First-principles data

Task: estimate the LAK on r2SCAN geometries result for a Ga atom (bonded to 4 O; 1.74 Å from the defect) at an O vacancy with one H 3.4 Å away (charge +1; as H on metal; the missing O was bonded to 2 Ga and 1 Zn; the metals nearest to the vacant site are Ga at 1.7 Å, Ga at 2.0 Å, Zn at 2.1 Å, Ga at 3.3 Å and Zn at 3.4 Å) in a-Ga-Zn-O (cation ratio Ga:Zn = 2:1) (remark: such values missed their lab check; a learned potential made the glass).
Answer: quadrupole interaction constant C_Q of the ⁷¹Ga nucleus -21.2 MHz

Task: estimate the r2SCAN meta-GGA result for a Ga atom (bonded to 5 O at 1.83 to 2.08 Å) in amorphous In-Ga-Zn oxide (In:Ga:Zn = 2:3:1) (defect-free, quenched sample 6) (remark: such values missed their lab check; a learned potential made the glass).
Answer: quadrupole interaction constant C_Q of the ⁷¹Ga nucleus -26.3 MHz and quadrupole asymmetry parameter η 0.32

Q: What does LAK on r2SCAN geometries give for a Ga atom (bonded to 4 O; 3.62 Å from the defect) at an O vacancy holding one H (charge -1; as H on metal; the missing O was bonded to 1 Ga and 3 Zn; nearest metals Zn at 1.7 Å, Zn at 1.9 Å, Ga at 2.2 Å, Zn at 2.6 Å and Ga at 3.2 Å) in a-Ga-Zn-O (cation ratio Ga:Zn = 1:1) (remark: such values missed their lab check; a learned potential made the glass; metals trap two of the electrons)?
A: The quadrupole interaction constant C_Q of the ⁷¹Ga nucleus is 16.9 MHz.

Q: What does HSE06 on r2SCAN geometries give for a Ga atom (bonded to 3 O; to 4 O without the defect; 2.37 Å from the defect) at an O vacancy (charge 0; the missing O was bonded to 1 In and 2 Ga; nearest metals Ga at 1.6 Å, In at 1.9 Å, Ga at 2.4 Å, Zn at 2.8 Å and In at 3.6 Å) in amorphous In-Ga-Zn oxide (In:Ga:Zn = 1:2:1) (remark: such values missed their lab check; a learned potential made the glass)?
A: The quadrupole interaction constant C_Q of the ⁷¹Ga nucleus is 66.5 MHz.

Q: What does HSE06 on r2SCAN geometries give for a Ga atom (bonded to 5 O; 3.86 Å from the defect) at an O vacancy holding two H (charge 0; as two H on metals; the missing O was bonded to 3 Ga; nearest metals Ga at 1.9 Å, Ga at 1.9 Å, Ga at 2.1 Å, Ga at 3.1 Å and Ga at 3.6 Å) in a-In-Ga-O (cation ratio In:Ga = 1:5) (remark: such values missed their lab check; a learned potential made the glass)?
A: The quadrupole interaction constant C_Q of the ⁷¹Ga nucleus is -16.9 MHz.

Task: estimate the LAK on r2SCAN geometries result for a Ga atom (bonded to 4 O; 3.85 Å from the defect) at an O vacancy (charge +2; the missing O was bonded to 3 Ga; nearest metals Ga at 1.9 Å, Ga at 2.4 Å, Ga at 2.7 Å, Ga at 3.0 Å and Ga at 3.2 Å) in amorphous Ga2O3 (remark: such values missed their lab check; a learned potential made the glass).
Answer: quadrupole interaction constant C_Q of the ⁷¹Ga nucleus 14.4 MHz

Task: estimate the r2SCAN meta-GGA result for a Ga atom (bonded to 4 O at 1.83 to 1.95 Å) in amorphous phase of In-Ga-Zn-O with 3:2:1 cation stoichiometry (quenched sample no. 8, free of defects) (remark: such values missed their lab check; a learned potential made the glass).
Answer: quadrupole interaction constant C_Q of the ⁷¹Ga nucleus 23.9 MHz and quadrupole asymmetry parameter η 0.71

Task: estimate the HSE06 on r2SCAN geometries result for a Ga atom (bonded to 4 O; 3.67 Å from the defect) at an O vacancy (charge 0; the missing O was bonded to 3 Ga; nearest metals Ga at 1.6 Å, Ga at 1.7 Å, Ga at 2.3 Å, Ga at 3.2 Å and Ga at 3.3 Å) in a-Ga-Zn-O (cation ratio Ga:Zn = 5:1) (remark: such values missed their lab check; a learned potential made the glass; includes a lasting rearrangement of the glass).
Answer: quadrupole interaction constant C_Q of the ⁷¹Ga nucleus -27.7 MHz

Task: estimate the r2SCAN meta-GGA result for a Ga atom (bonded to 4 O; 2.95 Å from the defect) at an O vacancy holding two H (charge +2; as one H on metal and a hydroxyl; the missing O was bonded to 3 Ga; nearest metals Ga at 2.0 Å, Ga at 2.1 Å, Ga at 2.3 Å, Ga at 2.8 Å and Ga at 3.1 Å) in a-In-Ga-O (cation ratio In:Ga = 1:2) (remark: such values missed their lab check; a learned potential made the glass; the sign means little, as η is near 1).
Answer: quadrupole interaction constant C_Q of the ⁷¹Ga nucleus -18.4 MHz and quadrupole asymmetry parameter η 1

Task: estimate the LAK on r2SCAN geometries result for a Ga atom (bonded to 5 O; to 4 O without the defect; 2.28 Å from the defect) at interstitial H (charge +1; as a hydroxyl; nearest metals Ga at 2.3 Å, In at 2.5 Å, In at 2.5 Å, Ga at 2.6 Å and Ga at 2.8 Å) in amorphous In-Ga-Zn oxide (In:Ga:Zn = 1:4:1) (remark: such values missed their lab check; a learned potential made the glass).
Answer: quadrupole interaction constant C_Q of the ⁷¹Ga nucleus -28.6 MHz